Simulation summary

With r2SCAN+rVV10, we obtain for the removal of one surface atom as SiF2(g) on Si(110), with one H on each top Si atom, after replacing 2.4 H per nm² by F (1.25 nm² cell) (remark: not checked against measurements; an upper bound) a ΔE<sub>rem</sub> (minimum over sites found, any ligands supplied by the surface) of 4.74 eV.